DFT results

Calculations on the saddle point for the gas-phase PtHF₅ + H₂ → PtH₂F₄ + HF protonolysis reaction (triplet PES, step 2/2) with ωB97X-D3(BJ) yield a r(H–F) for the bond made in the reaction of 0.94 angstrom and a MBO of the H–F bond that forms in the reaction of 0.91.

Calculations on the gas-phase addition TS for MoOCl₄ + HF → Mo(OH)Cl₄F (singlet pathway) with ωB97X-D3(BJ) yield a H-F distance (breaking bond) of 1.29 angstrom, a MBO of the breaking H–F bond of 0.32, a r(Mo–F) for the bond being formed of 2.12 angstrom, a Mayer bond order of the forming Mo-F bond of 0.52, a r(H–O) for the bond being formed of 1.12 angstrom and a Mayer bond order of the forming H-O bond of 0.60.

With ωB97X-D3(BJ), we obtain for the saddle point for the gas-phase NbF₅ + CH₃CH₂OH → Nb(CH₃CH₂O)F₄ + HF protonolysis reaction (singlet pathway) a r(H–F) for the bond being formed of 1.08 angstrom and a Mayer bond order of the forming H-F bond of 0.59.

With ωB97X-D3(BJ), we obtain for RuOF₄ + HF → Ru(OH)F₅ (addition, gas phase) (remark: spin-contaminated) an interatomic distance of the former H–F bond in the product of 2.28 angstrom, a BO_Mayer(H–F) of the broken bond in the product of 0.00, a length of the newly formed Ru–F bond in the product of 1.85 angstrom, a Mayer bond order of the product's new ruthenium–fluorine bond of 0.84, a length of the newly formed H–O bond in the product of 0.99 angstrom and a Mayer bond order of the product's new hydrogen–oxygen bond of 0.91.

Calculations on the gas-phase reaction Pt(NH₂)₂F₄ + NH₃ → Pt(NH₂)₃F₃ + HF with ωB97X-D3(BJ) yield a H-F bond length in the second product (bond formed by the reaction) of 0.93 angstrom and a Mayer bond order of the second product's new hydrogen–fluorine bond of 0.97.

Calculations on the proton-transfer transition state of the gas-phase ligand exchange PtF₆ + CH₃C(O)OH → Pt(CH₃C(O)O)F₅ + HF (triplet pathway) with ωB97X-D3(BJ) yield a r(H–F) for the bond being formed of 0.94 angstrom and a Mayer bond order of the forming H-F bond of 0.91.

With ωB97X-D3(BJ), we obtain for the gas-phase adduct of RuF₅ with HCOOH preceding protonolysis to Ru(HCOO)F₄ and HF (2S + 1 = 4) a r(H–F) for the bond made in the reaction of 1.55 angstrom and a MBO of the H–F bond that forms in the reaction of 0.12.